intermetallic MgTi4Pd3 in #123; DFT (r2SCAN); energy of formation: -0.53 eV/atom
LiFeCl4 in Pmn21; DFT-PBE; theoretical least direct gap: 1.55 eV
TiPtSi (titanium platinum silicide) in #62; DFT (r2SCAN); energy of formation: -1.07 eV/atom
GaMgSiN3 in #9; hybrid DFT (HSE06); energy of formation: -1.01 eV/atom
Tl3TaSe4 (thallium tantalum selenide) in #217; r²SCAN+rVV10; bulk modulus: 26 GPa
LiMnO2 in Cm; r²SCAN+U+rVV10; density: 4.17 g/cm³; energy above competing phases: 40 meV/atom; vs experimental value: LiMnO2 (orthorhombic, Pmmn): density = 4.2 g/cm³
LiCrPO4 in Pnma; hybrid DFT (HSE06); largest atomic moment: 3.14 μB; magnetisation: 0.00 T; lead of parallel spins over the best other order: -7 meV per magnetic atom
LiNi2MnO4 (lithium nickel manganese oxide) in #140; r²SCAN+U; largest atomic moment: 3.54 μB; magnetisation: 0.66 T; size of the spin polarisation at Fermi level: 77 %; lead of parallel spins over the best other order: -68 meV per magnetic atom
SbOSeCl7 in #1; r²SCAN+D4; energy of formation: -0.79 eV/atom
VP2O7 in C2; r²SCAN+U; energy of formation: -2.45 eV/atom
CuFeC2O6 in #2; r²SCANh; largest atomic moment: 3.47 μB; magnetisation: 0.00 T
inverse perovskite SnEu3O; DFT (r2SCAN); bulk modulus: 56 GPa
Ir3Si (iridium silicide) in #140, compare: mixture; RPBE against the same mixture; energy in RPBE above the mixture of its competing phases: 16 meV per atom
PdCl3 (palladium chloride) in #148; r²SCAN+rVV10; density: 3.95 g/cm³; energy above competing phases: 13 meV/atom; cohesive energy: 2.74 eV/atom
BeV4SiSb2 in #140, no spin; DFT (r2SCAN); volume: 14.7 Å³/atom
TaBe4C3 (tantalum beryllium carbide) in #166; DFT (r2SCAN); volume: 7.9 Å³/atom